1. a-InGaZnO (In:Ga:Zn = 2:1:1), O atom (bonded to 4 In; 3.22 Å from the defect) at an O vacancy with one H 2.6 Å away (charge -1; as H on metal; the missing O was bonded to 1 In, 1 Ga and 2 Zn; the metals nearest to the vacant site are Ga at 1.6 Å, In at 1.7 Å, Zn at 2.2 Å, Zn at 2.3 Å and Zn at 3.6 Å): HSE06 on r2SCAN geometries (remark: such values missed their lab check; a learned potential made the glass; metals trap two of the electrons, and in HSE06 such forms are almost never as stable as charge +1) oxygen-17 quadrupolar coupling C_Q 2.13 MHz
2. amorphous In-Zn oxide (In:Zn = 1:1), O atom (bonded to 3 In; to 4 In without the defect; 3.28 Å from the defect) at an O vacancy (charge +2; the missing O was bonded to 4 In; nearest metals In at 2.3 Å, In at 2.5 Å, In at 2.7 Å, In at 2.8 Å and Zn at 3.1 Å): LAK on r2SCAN geometries (remark: such values missed their lab check; a learned potential made the glass; includes a lasting rearrangement of the glass) oxygen-17 quadrupolar coupling C_Q 4.97 MHz
3. amorphous form of In₂O₃, O atom (bonded to 3 In at 2.05 to 2.15 Å) (the higher in coupling of 2 such), non-defective cell, melt-quench realization 7: LAK on r2SCAN geometries (remark: such values missed their lab check; a learned potential made the glass) oxygen-17 quadrupolar coupling C_Q 4.92 MHz
4. a-InGaZnO (In:Ga:Zn = 1:4:1), O atom (bonded to 3 Ga; 3.50 Å from the defect) at interstitial H (charge +1; as a hydroxyl; nearest metals Zn at 2.5 Å, Ga at 2.5 Å, Ga at 2.6 Å, Zn at 2.6 Å and Ga at 2.7 Å): HSE06 on r2SCAN geometries (remark: such values missed their lab check; a learned potential made the glass; the sign means little, as η is near 1) oxygen-17 quadrupolar coupling C_Q 5.88 MHz